Computed values

compound & space group & case & theory & K0 [GPa] \\
\hline
hexagonal Al2SeS & P-6m2 & at the lattice parameters of Ga2SeS & PBE+D3 & 35 \\